Calculated properties

| Crystal | Space group | Theory | States at the Fermi level [per eV per atom] |
|---|---|---|---|
| Mg2Pd3Au3 | Pmmm | r2SCAN | 0.19 |
| SrHfAs$_{2}$ | R3m, rhombohedral | r2SCAN+rVV10 | 0.13 |
| CaAg$_{9}$Bi$_{2}$ | R$\bar{3}$m, rhombohedral | r2SCAN | 0.32 |
| Nb4Ru4Ir | I4/mmm | r2SCAN | 0.61 |
| Pt$_{6}$Zn$_{5}$In | Immm, orthorhombic | r2SCAN | 0.19 |
| Ca3Ni6P5 | Pmmn | r2SCAN | 0.62 |
| Sc$_{2}$RuCu | Fm$\bar{3}$m, cubic | r2SCAN | 0.56 |
| MoPd$_{3}$ | I4/mmm, tetragonal | r2SCAN | 0.67 |
| Sr$_{2}$AlGe | Amm2, orthorhombic | r2SCAN | 0.36 |
| Sc$_{4}$RhPt$_{2}$Zn | R$\bar{3}$m, rhombohedral | r2SCAN | 0.48 |
| Sc2Ru3Sn | Cmmm | r2SCAN | 0.57 |
| Hf4Nb2C3S3 | C2/c | r2SCAN | 0.35 |